Compound	Case	Functional	Remark	Energy of formation for charge state 0 [eV]	Energy of formation for charge state -1 [eV]	Energy of formation for charge state -2 [eV]
O<sub>2</sub>_i molecule in a-In-Ga-Zn-O at an In:Ga:Zn atomic ratio of 3:1:1	vs. gas-phase O<sub>2</sub>, Fermi level set to the CB edge, site by a void, relaxed structure for q = 0: triplet O<sub>2</sub>, zero metal coordination on each O	HSE06	a learned potential made the glass; not checked against measurements, and a related check on crystals missed; without dispersion; one site in one model	0.79	0.77	0.80